{"compound": "AlBTa₂", "space_group": "No. 194", "method": "r²SCAN", "minimum Ta–B interatomic distance [angstrom]": 2.22, "minimum Ta–Al interatomic distance [angstrom]": 2.86}
{"compound": "Cu₃FePd₁₂", "space_group": "No. 123", "method": "r²SCAN", "minimum Fe–Pd interatomic distance [angstrom]": 2.71, "minimum Pd–Cu interatomic distance [angstrom]": 2.71, "nearest-neighbour spacing d(Pd–Pd) [angstrom]": 2.71}